Calculated properties

Task: estimate the MEAM (force field) result for MoPd7 (I4/mmm) (-0.75% biaxial strain in the (100) plane).
Answer: strain energy 0.872 meV per atom and average in-plane stress (tensile positive) -1.284 GPa